Calculated properties

| formula | symmetry | case | observed | functional | remark | result |
|---|---|---|---|---|---|---|
| Si4CSn2Ge | No. 1 | Cm order with 67% unlike pairs | - | r2SCAN | - | lattice constant a 3.870 Å; lattice constant b 6.636 Å; lattice constant c 6.859 Å; density 4.329 g/cm³; mean distance to the nearest neighbour 2.236 Å |
| BP | P63/mmc | -1.5% biaxial strain in the (0001) plane | unstrained BP (zincblende, F-43m): electron mass 0.67 m_e (300 K) | r2SCAN | - | mean electron mass 0.38 m_e |
| NbScMg2O6 | No. 225 | - | - | r2SCAN | - | theoretical smallest direct gap 1.802 eV |
| Sc2InTe | R-3m | - | - | HSE06 | - | theoretical band gap 0.00 eV |
| HfTiTa2Si8 | P2 | - | - | r2SCAN | - | volume 14.7 Å³/atom |
| Mo4Se3Te5 | No. 8 | - | - | rev-vdW-DF2 | - | energy of formation -0.40 eV/atom |
| GaZnPt2Ca | No. 129 | - | - | PET-OMat-S (machine-learned potential) | without LO-TO splitting | top optical phonon 248 cm-1 |
| Cu3Pt2Co2 | No. 107 | - | - | r2SCAN | - | net moment 0.64 μB/atom |
| TiCuN2 | No. 62 | - | - | SG4 | doubtful: it includes the strain energy of another functional's geometry | energy of formation -0.59 eV/atom |
| Se3S | C2 | C2 order with 50% unlike pairs | - | r²SCAN+D3(BJ) | - | energy relative to the P1 order -4.572 meV/atom |
| TiCaS3 | No. 221 | - | - | SevenNet-l3i5 (machine-learned potential) | - | volume 21.5 Å³/atom |
| FeS6F2 | P-1 | spins ferromagnetic | - | r²SCAN+rVV10 | - | energy of formation -0.72 eV/atom |